- 3C-SiC in F-43m, Sc on Si's site, charge -1, no free-carrier scattering, 1e20 defects/cm³: PBEsol (partly with r²SCAN force constants) + T-matrix and Boltzmann transport (remark: the same calculation in r2SCAN missed its lab check on dopants that give free carriers; the defect's scattering is probably a little low; may not be converged in the phonon mesh; from a small supercell, whose images affect the defect strongly) drop in κ_lat at room temperature 51 %, added lattice thermal resistivity Δ(1/κL) at room temperature 2.2 m K/kW
- diamond cubic Si in Fd-3m, Re on Si's site, charge -1, no free-carrier scattering, 1e20 defects/cm³: r²SCAN + T-matrix and Boltzmann transport (remark: this method missed its lab check on dopants that give free carriers) drop in κ_lat at room temperature 65 %, added lattice thermal resistivity Δ(1/κL) at room temperature 11 m K/kW
- beta-Si₃N₄, O_N, site: N 2c (3-fold axis), charge state: -1, 1E20 defects/cc, w/o free-carrier scattering, directional avg.: HSE06 (partly with r²SCAN force constants) + T-matrix and Boltzmann transport (remark: the same calculation in r2SCAN missed its lab check on dopants that give free carriers; the defect's scattering is probably a little low; this method makes the pure crystal's conductivity far too high; a defect's relative effect may be much too large) drop in κ_lat at room temperature 45 %
- wurtzite AlN in P63mc, Sn on Al's site, charge -1, no free-carrier scattering, 1e20 defects/cm³, averaged over directions: r²SCAN + T-matrix and Boltzmann transport (remark: this method missed its lab check on dopants that give free carriers; the defect's scattering is probably a little low) drop in κ_lat at room temperature 72 %, added lattice thermal resistivity Δ(1/κL) at room temperature 7.6 m K/kW
- zinc-blende InP, O_P, charge-neutral paramagnetic centers with 1 unpaired electron, N_def = 1×10^20 cm^-3: HSE06 (partly with r²SCAN force constants) + T-matrix and Boltzmann transport (remark: the same calculation in r2SCAN missed its lab check; leaves out scattering by the defect's spin or reorientation) drop in κ_lat at room temperature 33 %, added lattice thermal resistivity Δ(1/κL) at room temperature 7.0 m K/kW
- β-Ga2O3 in C2/m, vacancy on O's site, threefold (two tetrahedral Ga neighbors) O site, charge +2, no free-carrier scattering, 1e20 defects/cm³, averaged over directions: PBEsol (partly with r²SCAN force constants) + T-matrix and Boltzmann transport (remark: the same calculation in r2SCAN missed its lab check on dopants that give free carriers; the defect's scattering is probably a little low; probably a little high, from the phonon mesh; a lower structure may have been missed; this charge state may not be the stable one) drop in κ_lat at room temperature 26 %, added lattice thermal resistivity Δ(1/κL) at room temperature 21 m K/kW
- cubic BN, Alᵢ, charge state +3, free-carrier scattering neglected, defect concentration 1 × 10²⁰ cm⁻³: r²SCAN + T-matrix and Boltzmann transport (remark: this method missed its lab check on dopants that give free carriers; the defect's scattering is probably a little low) drop in κ_lat at room temperature 65 %, added lattice thermal resistivity Δ(1/κL) at room temperature 2.2 m K/kW
- MgO in Fm-3m, Gd on Mg's site, charge +1, no free-carrier scattering, 1e20 defects/cm³: r²SCAN + T-matrix and Boltzmann transport (remark: this method missed its lab check on dopants that give free carriers; the defect's scattering is probably a little low) drop in κ_lat at room temperature 33 %, added lattice thermal resistivity Δ(1/κL) at room temperature 9.3 m K/kW
- diamond (C), B_C, charge state -1, free-carrier scattering neglected, defect concentration 1 × 10²⁰ cm⁻³: r²SCAN + T-matrix and Boltzmann transport (remark: this method missed its lab check on dopants that give free carriers) drop in κ_lat at room temperature 12 %, added lattice thermal resistivity Δ(1/κL) at room temperature 0.058 m K/kW
- α-Al₂O₃, Y_Al, neutral defects, 1 × 10²⁰ cm⁻³, directionally averaged: r²SCAN + T-matrix and Boltzmann transport (remark: this method missed its lab check) drop in κ_lat at room temperature 29 %, added lattice thermal resistivity Δ(1/κL) at room temperature 10 m K/kW
- GaInZnO₄ in R3m, Mg_Ga, orientationally averaged, ordered configuration, 1×10²⁰ cm⁻³ defects in the -1 charge state, without scattering by free carriers: PBEsol (partly with r²SCAN force constants) + T-matrix and Boltzmann transport (remark: the same calculation in r2SCAN missed its lab check on dopants that give free carriers; the defect's scattering is probably a little low; the real, disordered material conducts heat much less well; probably a little high, from the phonon mesh) drop in κ_lat at room temperature 4.0 %, added lattice thermal resistivity Δ(1/κL) at room temperature 1.8 m K/kW
- zinc-blende GeSi in F-43m, Ca on Si's site, ordered model, neutral, Ca relaxed off the site, 1e20 defects/cm³: PBEsol (partly with r²SCAN force constants) + T-matrix and Boltzmann transport (remark: the same calculation in r2SCAN missed its lab check; rough, as its electronic state depends on the k-points; the real, disordered material conducts heat much less well; rough, as an atom is too loosely held to be harmonic; rough, as it relaxed to another structure than r2SCAN's; that move may be an artifact of one k-point; rough, as its distortion may be an artifact of one k-point; sensitive to a small gap between the defect's levels) drop in κ_lat at room temperature 82 %, added lattice thermal resistivity Δ(1/κL) at room temperature 41 m K/kW
- zinc-blende GaAs in F-43m, Ge on Ga's site, charge +1, no free-carrier scattering, 1e20 defects/cm³: HSE06 (partly with r²SCAN force constants) + T-matrix and Boltzmann transport (remark: the same calculation in r2SCAN missed its lab check on dopants that give free carriers; the defect's scattering is probably a little low) drop in κ_lat at room temperature 5.8 %, added lattice thermal resistivity Δ(1/κL) at room temperature 1.3 m K/kW
- zinc-blende InAs in F-43m, Liᵢ, charge state +1, free-carrier scattering neglected, defect concentration 1 × 10²⁰ cm⁻³: r²SCAN + T-matrix and Boltzmann transport (remark: this method missed its lab check on dopants that give free carriers; the defect's scattering is probably a little low; the host's gap nearly or wholly closes in this functional) drop in κ_lat at room temperature 18 %, added lattice thermal resistivity Δ(1/κL) at room temperature 9.1 m K/kW